First-principles data

We ran RPBE on r2SCAN geometries on Sb migration by the vacancy mechanism in Ni2Al3 in P-3m1 (starting from Sb on Ni's site and a vacancy of Ni, whose lowest pair has Sb moved to Al's site) (remark: not checked against measurements; may not be converged with the cell's size; the host rearranges differently round the pair and the lone vacancy) and found that its E_b(solute–vacancy), with E_b > 0 for attraction is 1.43 eV. We ran LAK on r2SCAN geometries on an O atom (bonded to 1 In, 1 Ga and 1 Zn; 3.03 Å from the defect) at interstitial H (charge -1; as H on metal; nearest metals Ga at 1.7 Å, Ga at 1.9 Å, Ga at 2.8 Å, Ga at 2.9 Å and In at 3.3 Å) in amorphous In-Ga-Zn oxide (In:Ga:Zn = 3:2:1) (remark: such values missed their lab check; a learned potential made the glass; usually not the lowest form at this charge) and found that its ¹⁷O quadrupolar coupling constant C_Q is 4.97 MHz. When the splitting of Sn(OH)3-OSn(OH)3 (model cluster for SnO2) at its Sn–O bond by the HF2⁻ anion together with the NH4⁺ cation in aqueous medium (1 M pre-complexed etchant, +3 explicit H2O, new metal-ligand bond forms first) is calculated with ωB97M-V/SMD//B3LYP-D4 (remark: this method missed its lab check; the metal has fewer neighbors than in many solids, so may react far more easily than its film; the metal may hold too few waters; ωB97M-V's barriers on metals are below measured ones; forms with a further bridge, which can be much lower, were left out), the log10 of the Eyring rate constant per bond (s⁻¹) at 25 °C and 1 M preassociated etchant is 4.1. We ran CCSD(T)//ωB97X-D3(BJ) on the gas-phase electron-impact dissociative ionization HfCl4(OH2) + e⁻ → H2O⁺ + HfCl4 + 2e⁻ (remark: not checked against measurements) and found that its thermochemical reaction threshold ΔE(0 K) is 13.18 eV.